ordered Cd0.5Zn0.5S (P6_3mc), neutral sulfur self-interstitial (S_{i}), 32 atoms per supercell, pure elements as reference / PBE+D4 (remark: doubtful: it includes the strain energy of another functional's geometry) / ΔEf 1.1 eV
ordered Ge0.75Si0.25O2 (C2/m), neutral germanium antisite on the silicon site (Ge_{Si}), 48 atoms per supercell, pure elements as reference / PBEsol / ΔEf 3.1 eV
marcasite-type NiAs2, (010) slab, 5.8-Å-thick slab / PBEsol / average DOS within approximately ±0.2 eV of the Fermi level 0.811 states/eV per atom
body-centered tetragonal C, (101) slab, hydrogen-terminated film, 10.8 Å thick / r2SCAN+D4 / EA 0.5 eV
In5P2As2Sb (I-4m2), (100) surface, 6.4 Å film / LDA (remark: doubtful: the gap is so narrow that the bands may be crossed or inverted) / calculated E_gap 0.0 eV
HfTaTe4 (hafnium tantalum telluride), isolated sheet / PBE / a-axis lattice constant 3.819 Å / lattice constant b 6.630 Å / height difference Δz between the highest and lowest atoms 3.632 Å
hcp Cd, (0001) slab, 7.9-Å-thick slab / PBEsol+D3(BJ) / E_vac − EF 4.1 eV [measured: Cd (hexagonal close packed, P63/mmc): work function = 4.22 eV]
Ru2FePb intermetallic (Fm-3m), (110) slab, 6.6-Å-thick slab / r2SCAN (remark: doubtful) / E_vac − EF 4.3 eV
NaReO4 (sodium rhenium oxide) (C2/c), neutral sodium-site vacancy (V_{Na}), 24-atom supercell / r2SCAN / mean outward relaxation of the nearest neighbours around the defect 0.065 Å / largest host-atom relaxation distance 0.117 Å
2H-SnS2 (P-3m1), sheet, 3 layers / PBE+D3 / cleavage energy 0.3 J/m2
TiTa2Nb3N6 (titanium tantalum niobium nitride) (P3m1), chlorine incorporated on the nitrogen sublattice (Cl_{N}) (site 5 of 6), with 16.7% chlorine / r2SCAN / average DOS within approximately ±0.4 eV of the Fermi level 0.352 states/eV per atom
ordered Si0.125Ge0.875 (P3m1), boron incorporated on the germanium sublattice (B_{Ge}) (site 5 of 7), on 1 of 28 sublattice sites / PBEsol / a-axis lattice constant 3.941 Å / c-axis lattice parameter 12.97 Å / mean distance between the dopant and its 4 nearest neighbours 2.152 Å / lattice volume change on a per-atom basis -3.199 %